Formula & Space group & Case & Method & Remark & Largest atomic spin magnetic moment [Bohr magnetons] \\
\hline
Bi1 Mn1 O4 & - & (110)-oriented film, about 8 Å thick, orientation given in the ordered crystal's axes, with selenium in place of the outermost oxygen & HSE03 & - & 3.244 \\
Ba2UCoO6 & Fm-3m & - & HSE06 & - & 2.680 \\
USb & Fm-3m & (001) surface, 15.2 Å film & PBEsol & - & 2.341 \\
O4 Sc1 V1 Zn1 & Imma, orthorhombic & neutral Sc vacancy, 28 atoms per supercell & r2SCAN & doubtful: differences from other cells or methods may come from unequal k-meshes, smearings or other settings & 1.025 \\
O4 V1 Zn2 & C2/m, monoclinic & - & HSE06 & - & 0.886 \\
(100)-oriented Mn1 O3 Ti1 surface & Pnma, orthorhombic & slab thickness = 10.6 Å & HSE06 & not the ground state & 4.561 \\
(110)-oriented As1 Mn1 Mo1 surface & F-43m, cubic & slab thickness = 11.9 Å & r2SCAN+rVV10 & doubtful & 3.141 \\
(100)-oriented As2 Ba1 Fe1 Mn1 surface & I-4m2, tetragonal & slab thickness = 3.9 Å & r2SCAN & - & 3.942 \\
Mn1 Na2 Se4 Si1 & P-4, tetragonal & - & PBEsol & - & 4.144 \\
H4CoO2Br2 & C2/m & - & r2SCAN & - & 2.628 \\
(100)-oriented Ba2 Cr1 F1 O3 surface & P4/nmm, tetragonal & slab thickness = 9.8 Å & PBEsol & - & 2.348 \\
(100)-oriented Am1 Cl1 O1 surface & P4/nmm, tetragonal & slab thickness = 7.9 Å & HSEsol & - & 5.362 \\
Sr3Mn2O7 & I4/mmm & - & r2SCAN & not the ground state & 2.562 \\
MgLa2GeO6 & R-3 & Re substituting for Ge, 1 in 4 & PBEsol & doubtful: two programs disagree under PBEsol & 1.481 \\
Cd4SeTe3 & Pc & neutral Cd vacancy (site 1 of 4), 32-atom cell & LDA & - & 0.000 \\
(001)-oriented clinopyroxene CaFeGe2O6 surface & - & slab thickness = 10.4 Å & r2SCAN & - & 3.514 \\